Computed values

Calculations on atomic O adsorbed on Si-terminated NbSi2(10-12) precovered with 13.7 Si per nm² (1.53 nm² cell) with rev-vdW-DF2 (remark: the layer has a lower arrangement that the search missed) yield a shortest O–Si bond length between adsorbate and surface of 1.70 Å.